At the GGA-PBEsol level, tetragonal distrontium silicate in I4/mmm shows a mean electron mass of 0.53 electron masses.